Computed values

At the PBE+D3(BJ) level, a sheet of tetradymite-type Sb2SeTe2 (space group R-3m) (2 layers) shows an electron effective mass m* of 0.09 m0.
According to optB88-vdW, Sn2TiSiO8 (space group C2/m) (remark: doubtful) has an electron effective mass m* of 1.55 m0.
According to r2SCAN+D4, a sheet of γ-InSe (space group R3m) (1 layer) has an electron effective mass m* of 0.20 m0.
According to PBE+D3(BJ), an ultrathin sheet of WS2 (tungsten disulfide) (space group P6_3/mmc) (number of layers: 4) has an electron effective mass m* of 0.55 m0.
At the r2SCAN level, Ti3SiO8 (space group Immm) (remark: doubtful) shows an electron effective mass m* of 1.32 m0.
At the PBEsol level, NbTaLiNaO6 (space group C2) (remark: doubtful) shows an electron effective mass m* of 2.95 m0.
At the RPBE+D3 level, Mg2BrCl3 (space group Cm) shows an electron effective mass m* of 0.44 m0.
According to revPBE, InGaO3 (space group R3c) has an electron effective mass m* of 0.16 m0.
At the PBEsol level, AlIn4As2P2Sb (space group C2) shows an electron effective mass m* of 0.03 m0.
According to PBEsol, NbTaSc2O8 (space group C222) (remark: doubtful) has an electron effective mass m* of 0.48 m0.
According to GFN1-xTB (tight binding), PbSi2Ge2C5 (space group R3m) has an electron effective mass m* of 0.61 m0.
At the r2SCAN+rVV10 level, an ultrathin sheet of B2CSe shows an electron effective mass m* of 0.42 m0.